1. Rh(111) (clean surface), C atom (bonded to O and 2 C, and to Rh of the surface; C-O 1.37 Å, C-C 1.47 to 1.52 Å, C-surface Rh 2.12 Å) of intact adsorbed hexafluoroacetylacetone (enol), at a coverage of 1.01/nm²: r2SCAN+rVV10 height above the adsorbate-free surface's top heavy atom 2.0 Å
2. a-SiO2 (4.1 Si-CH3/nm²), Cl atom (bonded to Zr; Cl-Zr 2.41 Å; one of 2 alike) of intact adsorbed ZrCl4, at a coverage of 0.69/nm²: r2SCAN+rVV10 (remark: one small patch, and a learned potential made the glass; at best metastable, as a reacted form is lower) height above the adsorbate-free surface's top heavy atom 0.1 Å
3. bare (0001) surface of α-Al2O3, C atom (bonded to N and 2 C; C-N 1.35 Å, C-C 1.40 to 1.41 Å) of intact adsorbed benzotriazole, at a coverage of 0.73/nm²: r2SCAN+rVV10 height above the adsorbate-free surface's top heavy atom 3.5 Å
4. H-covered Ru(0001) (θ = 1 ML, fcc sites), N atom (in C8H25MoN4; bonded to 2 C and Mo; N-C 1.45 Å, N-Mo 2.02 Å) of reacted Mo(NMe2)4 (turned into C8H25MoN4 (with H from the slab, on Ru)), at a coverage of 0.99/nm²: r2SCAN+rVV10 (remark: other products may be lower) height above the adsorbate-free surface's top heavy atom 3.5 Å
5. (0001) face of beta-Si3N4 bearing 6.0 NH2 and 6.0 NH species per square nanometre, F atom (in F5Mo; bonded to Mo; F-Mo 1.90 Å; one of 4 alike) of the adsorbed product of the step N-H* + MoF6 → N-MoF5* + HF, at a coverage of 0.67/nm²: r2SCAN+rVV10 (remark: the product may have lower forms) height above the adsorbate-free surface's top heavy atom 1.5 Å
6. hydroxylated (001) surface of anatase TiO2 with 4.7 terminal OH groups per nm², F atom (in F5Mo; bonded to Mo, and to Ti of the surface; F-Mo 1.99 Å, F-surface Ti 2.12 Å) of reacted MoF6 (split into F5MoO (with O from the slab, on Ti) and F (on Ti)), at a coverage of 0.78/nm²: r2SCAN+rVV10 (remark: the real surface's full reconstruction is left out; other products may be lower) height above the adsorbate-free surface's top heavy atom 0.3 Å
7. (2×1)-reconstructed Si0.5Ge0.5(100) with each dimer atom capped by a single H, F atom (in C4F6; bonded to C; F-C 1.34 Å; one of 3 alike) of reacted hexafluorobutadiene (inserted into a surface Ge-Si bond), at a coverage of 0.82/nm²: r2SCAN+rVV10 (remark: one random arrangement of the alloy; other products may be lower) height above the adsorbate-free surface's top heavy atom 3.1 Å
8. clean Si-Co-Si trilayer-terminated CoSi2(111), C atom (bonded to 3 C and N; C-C 1.52 to 1.53 Å, C-N 1.55 Å) of intact adsorbed SiH2(NHtBu)2, at a coverage of 0.91/nm²: r2SCAN+rVV10 (remark: at best metastable, as a reacted form is lower) height above the adsorbate-free surface's top heavy atom 3.3 Å
9. bare NiAl(110), O atom (in C3NiO3; bonded to C; O-C 1.14 Å) of reacted Ni(CO)4 (split into C3NiO3 (on Al and Ni) and CO (on Ni)), coverage 1.08 per nm²: r2SCAN+rVV10 (remark: other products may be lower) height above the adsorbate-free surface's top heavy atom 4.4 Å
10. hydroxylated monoclinic HfO2(-111), with 2.3 terminal OH and 2.3 bridging OH per nm², O atom (bonded to C, and to Hf of the surface; O-C 1.17 Å, O-surface Hf 2.52 Å; one of 2 alike) of intact adsorbed Mo(CO)6, coverage 0.76 per nm²: r2SCAN+rVV10 (remark: a bond of the surface opens) height above the adsorbate-free surface's top heavy atom 0.7 Å
11. Ir(111) slab with a p(2×2) array of O adatoms in threefold fcc positions (¼ monolayer), N atom (bonded to 2 C and Zr; N-C 1.37 to 1.45 Å, N-Zr 2.15 Å; one of 2 alike) of intact adsorbed ZrCp(NMe2)3, at a coverage of 0.98/nm²: r2SCAN+rVV10 height above the adsorbate-free surface's top heavy atom 2.1 Å
12. Mo(110) (clean surface), Mo atom (bonded to 2 O and 2 Cl, and to 2 Mo of the surface) of intact adsorbed MoO2Cl2, at a coverage of 0.89/nm²: r2SCAN+rVV10 (remark: partly dissociated, with a bond stretched by over 18%; at best metastable, as a reacted form is lower) height above the adsorbate-free surface's top heavy atom 1.9 Å
13. bare (010) surface of NiSi (space group Pnma, b < a and b < c), O atom (bonded to C; O-C 1.14 Å; one of 2 alike) of intact adsorbed Co(CO)3(NO), at a coverage of 0.89/nm²: r2SCAN+rVV10 (remark: the thin slab distorts; the surface is metastable, as it has a lower form; partly dissociated, with a bond stretched by over 18%; a bond of the surface opens) height above the adsorbate-free surface's top heavy atom 3.4 Å
14. AlN(0001), with NH2 on three in four of the top Al atoms and NH3 on the rest, F atom (in C4HF5; bonded to C; F-C 1.32 Å; one of 2 alike) of reacted hexafluorobutadiene (split into C4HF5 (with H from the slab, on N) and F (with no bond to the surface)), coverage 1.00 per nm²: r2SCAN+rVV10 (remark: the slab has an unscreened polarization field; other products may be lower) height above the adsorbate-free surface's top heavy atom 3.8 Å
15. bare Si(100) in the p(2×2) buckled-dimer reconstruction, O atom (bonded to C, and to Si of the surface; O-C 1.20 Å, O-surface Si 1.95 Å) of intact adsorbed Mo(CO)6, at a coverage of 0.85/nm²: r2SCAN+rVV10 (remark: at best metastable, as a reacted form is lower) height above the adsorbate-free surface's top heavy atom 1.3 Å
16. W(110) (clean surface), C atom (bonded to 3 F and C; C-F 1.34 to 1.35 Å, C-C 1.51 Å) of intact adsorbed hexafluoroacetylacetone (enol), at a coverage of 0.88/nm²: r2SCAN+rVV10 height above the adsorbate-free surface's top heavy atom 3.2 Å
17. Co(0001) (clean surface), F atom (in F4S; bonded to S; F-S 1.55 Å; one of 2 alike) of reacted SF6 (split into F4S (on Co) and 2 × F (on Co)), at a coverage of 1.19/nm²: r2SCAN+rVV10 (remark: other products may be lower) height above the adsorbate-free surface's top heavy atom 4.1 Å
18. bare (001) surface of C54-TiSi2, F atom (bonded to W, and to Ti of the surface; F-W 2.15 Å, F-surface Ti 1.94 Å) of intact adsorbed WF6, at a coverage of 0.64/nm²: r2SCAN+rVV10 (remark: the thin slab distorts; the surface is metastable, as it has a lower form; at best metastable, as a reacted form is lower) height above the adsorbate-free surface's top heavy atom 2.0 Å
19. clean (110) surface of RuAl, Nb atom (in Cl3Nb; bonded to 3 Cl, and to 2 Ru and 2 Al of the surface) of reacted NbCl5 (split into Cl3Nb (on Al and Ru) and 2 × Cl (on Al and Ru)), at a coverage of 1.00/nm²: r2SCAN+rVV10 (remark: other products may be lower) height above the adsorbate-free surface's top heavy atom 2.1 Å
20. bare MgO(100), O atom (bonded to Mo, and to Mg of the surface; O-Mo 1.71 Å, O-surface Mg 2.18 Å) of intact adsorbed MoO2Cl2, coverage 0.71 per nm²: r2SCAN+rVV10 (remark: a bond of the surface opens) height above the adsorbate-free surface's top heavy atom 2.2 Å
21. hydroxylated monoclinic ZrO2(-111) surface (4.5 bridging OH/nm²), Zr atom (in C7H12NOZr; bonded to O, N and 5 C, and to 2 O of the surface) of the adsorbed product of the step O-Zr(C5H5)(NMe2)2* + H2O → O-Zr(C5H5)(NMe2)(OH)* + HNMe2 (earlier: ZrCp(NMe2)3 binds at O-H and loses NMe2 as HNMe2), at a coverage of 0.75/nm²: r2SCAN+rVV10 (remark: the product may have lower forms) height above the adsorbate-free surface's top heavy atom 1.2 Å
22. clean (100) surface of TiN, O atom (bonded to C, and to Ti of the surface; O-C 1.23 Å, O-surface Ti 2.13 Å) of intact adsorbed tricarbonyl(1,3-cyclohexadiene)ruthenium, at a coverage of 0.86/nm²: r2SCAN+rVV10 height above the adsorbate-free surface's top heavy atom 2.0 Å